Computed values

| Compound | Space group | Functional | Result |
|---|---|---|---|
| monoclinic Al2 C1 La2 Ru2 | C2/m, No. 12 | PBEsol | volume 19 Å³ per atom |
| tetragonal Al1 Au1 Te2 | I-42d, No. 122 | LDA | elastic Debye temperature 178.8 K |